Within r2SCAN, Cs$_2$HI in P4/mbm, No. 127 (+1% biaxial strain in the (001) plane, other dimensions held) is found to have a ⟨d$_{NN}$⟩ of 3.322 Å, a shortest bond length from H to its first coordination sphere of 3.106 Å and a longest H–neighbour distance in the first coordination sphere of 3.106 Å. Within DD-RSH-CAM, YAgTe$_2$ (yttrium silver telluride) in C2/m, No. 12 is found to have a calculated lowest direct bandgap of 1.756 eV. Within optB88-vdW, Al6Cu2CoIr in P3m1, #156 is found to have an electronic density of states near the Fermi level (within about 0.4 eV) of 0.276 states/eV per atom. Within PBEsol, AuGaTeSe in P4mm, No. 99 is found to have a cell volume per atom of 22 Å^3/atom. Ca2Sc2O5 in C2/m was studied in LDA (remark: doubtful), where its directionally averaged hole effective mass (harmonic mean) equals 1.432 m0. Within r2SCAN, scandium disilicide in P6/mmm, No. 191 is found to have an electronic density of states near the Fermi level (within about 0.2 eV) of 0.582 states/eV per atom, a mean magnitude of the group velocity on the Fermi surface of 6.416 10⁵ m/s and a ΔE relative to Cmcm of 129.7 meV atom⁻¹. HfSnO$_4$ (hafnium tin oxide) in P$\bar{4}$m2, No. 115 was studied in PBEsol+SOC, where its calculated band gap equals 1.9 eV. Ti$_4$N$_3$O in Cmmm, No. 65 was studied in BLYP (remark: doubtful: it includes the strain energy of another functional's geometry), where its formation energy from the elements equals -2.1 eV/atom.